Computed values

## LiZnSn2 in P-3m1, #164
DFT-PBEsol results
volume: 22.1 Å³ per atom

## PbRu2HfO6 in P4/mmm, #123
MACE-MPA-0 (machine-learned potential) results
frequency of the lowest Γ-point optical mode (negative values denote imaginary frequencies): -222.1 cm^-1